DFT results

Tl3Ni2F7 in Cmmm; r2SCAN+U+rVV10 (on a learned potential's structures, which DFT didn't relax again where its forces were small, with any size correction from that potential's own relaxations); F vacancy migration barrier along the lowest-energy path 0.76 eV
Ba2NiF6 in #164, ion: F, by: vacancy, directions: 1; r2SCAN+U+rVV10 (on a learned potential's structures, which DFT didn't relax again where its forces were small, with any size correction from that potential's own relaxations); F vacancy migration barrier along the lowest-energy path 0.33 eV
Pr2TeF4 in R-3m, ion: F, by: vacancy, directions: 1; r2SCAN+rVV10 (on a learned potential's structures, which DFT didn't relax again where its forces were small, with any size correction from that potential's own relaxations); F vacancy migration barrier along the lowest-energy path 0.33 eV